Computed values

YSc$_3$Al$_2$N$_6$ in C2, No. 5; PBE; calculated band gap E$_g$: 0.57 eV
NbN, (10-10) film, about 8 Å thick, with Ta for the outermost Nb; LDA; calculated band gap E$_g$: 0.00 eV
purple plague (AuAl$_2$), (110) surface, 10.7-Å-thick slab; r2SCAN; calculated band gap E$_g$: 0.00 eV [measured: bulk AuAl2 (Fm-3m): band gap 0 eV (a metal, no gap)]
ordered Sn$_{0.2}$Ge$_{0.8}$Se$_{0.2}$Te$_{0.8}$ in R3m, No. 160, (11$\bar{2}$0) surface, 8.4-Å-thick slab; HSE03; calculated band gap E$_g$: 1.00 eV
ordered Mg$_{0.5}$Zn$_{0.5}$Se in R3m, No. 160, (11$\bar{2}$0) surface, 6.1-Å-thick slab; HSE06; calculated band gap E$_g$: 3.29 eV
ordered Sc$_{0.6}$Ga$_{0.4}$N in I4/mmm, No. 139, (110) surface, 4.4-Å-thick slab; PBEsol; calculated band gap E$_g$: 0.50 eV
Mg2CdZnO4 in P4mm, (110) surface, 4.4 Å film; PBE; calculated band gap E$_g$: 1.37 eV
wurtzite AlP in P6$_3$mc, No. 186, (11$\bar{2}$0) surface, 7.7-Å-thick slab; AM05; calculated band gap E$_g$: 1.80 eV [measured: bulk AlP (F-43m): band gap 2.42 eV (298 K)]